Simulation summary

Task: estimate the HSE result for TaCr2 (No. 227) (-1% uniaxial strain along [111]).
Answer: calculated band gap 0.00 eV

Q: What does TASK give for MgHgSeTe (No. 156)?
A: The calculated band gap is 0.57 eV.

Task: estimate the DFT-LDA result for SrPb2O2I2 (No. 12) (+3% biaxial strain in the (001) plane).
Answer: calculated band gap 2.25 eV

Q: What does HSE give for Sr4YSc7O16 (No. 6) (at 4 GPa)?
A: The calculated band gap is 5.18 eV.

Task: estimate the PBE0 result for ScGaAlN3 (No. 107) (+1.6% uniaxial strain along [001]).
Answer: calculated band gap 2.75 eV

Q: What does HSE give for YCr2GeSi (No. 107) (remark: not the ground state)?
A: The calculated band gap is 0.00 eV.

Q: What does HSE12s give for YAu4Ag2 (No. 139)?
A: The calculated band gap is 0.00 eV.

Task: estimate the DFT-LDA result for dihafnium silicide (Hf2Si) (No. 140) (+2.4% biaxial strain in the (001) plane, other dimensions held).
Answer: calculated band gap 0.00 eV

Task: estimate the DSH+SOC result for Cu2Ga2STe3 (C2) (+2% biaxial strain in the (001) plane).
Answer: calculated band gap 1.45 eV

Q: What does r²SCAN-L give for La3LuO6 (No. 156)?
A: The calculated band gap is 3.94 eV.

Task: estimate the r²SCAN result for ScZr3 (No. 187).
Answer: calculated band gap 0.00 eV

Q: What does HISS give for Bi3AsSe6 (No. 160) (+1% biaxial strain in the (0001) plane)?
A: The calculated band gap is 0.62 eV.

Task: estimate the HSE06@PBE result for CaMg2Sb2 (No. 164).
Answer: calculated band gap 1.33 eV

Task: estimate the HSE result for RbIn4I5 (No. 87) (+2.25% biaxial strain in the (001) plane, other dimensions held).
Answer: calculated band gap 2.57 eV

Q: What does HSE give for CuIr3 (No. 65) (-2.4% uniaxial strain along [100])?
A: The calculated band gap is 0.00 eV.

Q: What does DFT-LDA give for Hf3SSe5 (No. 156) (at 2 GPa)?
A: The calculated band gap is 0.23 eV.

Task: estimate the TM result for Sr2AsI (No. 166).
Answer: calculated band gap 1.41 eV

Q: What does AM05 give for ZrPt3Si2 (P6/mmm) (on the lattice of ZrCo3Si2)?
A: The calculated band gap is 0.00 eV.

Task: estimate the PBEsol0 result for yttrium sesquiselenide (Y2Se3) (No. 15).
Answer: calculated band gap 2.77 eV

Task: estimate the HSEsol result for Ti3NbCu2 (No. 123) (on the lattice of Ti3NbPd2) (remark: doubtful: the cell isn't fully relaxed).
Answer: calculated band gap 0.00 eV

Task: estimate the r²SCANh result for Rb3ClI2 (No. 164) (on the lattice of Cs3ClI2).
Answer: calculated band gap 4.64 eV

Q: What does TASK give for Ba2MgTe2I2 (No. 139)?
A: The calculated band gap is 2.55 eV.

Task: estimate the LDA+SOC result for Nb5Pd (Cmmm).
Answer: calculated band gap 0.00 eV

Q: What does WC give for ThCr2Si2-type LaCo2P2 (No. 139)?
A: The calculated band gap is 0.00 eV.
Measurements on LaCo2P2 (I4/mmm) find a band gap of 0 eV (a metal, no gap).